{"formula": "BiInF6", "sg": "P3, No. 143", "xc": "SevenNet-l3i5 (machine-learned potential)", "remark": "doubtful: it relaxed to a cell whose proportions differ from the given one's by over 8%", "shear modulus (VRH average) [GPa]": 14.85, "Young's modulus (Voigt–Reuss–Hill average) [GPa]": 31.74, "ω_max(Γ) of the simulation cell [cm⁻¹]": 543.8, "energy relative to the R-3 ordering [meV atom⁻¹]": 2.153, "ν_VRH": 0.068, "longitudinal sound velocity vl (polycrystalline) [km/s]": 2.584}
{"formula": "YSe", "sg": "Fm-3m", "case": "on the lattice of YPo", "xc": "HSE", "mean density of states in a window of roughly ±0.2 eV centred on EF [states/eV per atom]": 0.670, "average vF [10⁵ m/s]": 7.040}
{"formula": "SnZrS3Te", "sg": "P3m1", "xc": "LDA", "mean density of states in a window of roughly ±0.2 eV centred on EF [states/eV per atom]": 0.322}
{"formula": "ZrNbIr10", "sg": "C2/m, No. 12", "xc": "r²SCAN", "bulk modulus K [GPa]": 325}
{"formula": "CoPt3Ni2Ta3", "sg": "Imm2, No. 44", "xc": "MACE-MPA-0 (machine-learned potential)", "softest optical mode frequency at q = 0 (negative if unstable) [cm⁻¹]": -92.57}
{"formula": "LuNiF5", "sg": "C2/c, No. 15", "xc": "r²SCAN", "Ni-site bond length averaged over the 6 nearest neighbours [Å]": 1.991}
{"formula": "RuPtAl2", "sg": "P4/mmm, No. 123", "xc": "r²SCAN", "mean density of states in a window of roughly ±0.2 eV centred on EF [states/eV per atom]": 0.149}
{"formula": "Mn2Fe4CoNi5", "sg": "Pmm2, No. 25", "xc": "GGA-PBEsol", "mean density of states in a window of roughly ±0.4 eV centred on EF [states/eV per atom]": 1.150, "spin polarisation near the Fermi level [%]": 10.94, "largest single-site spin moment (m_max) [μB]": 2.533}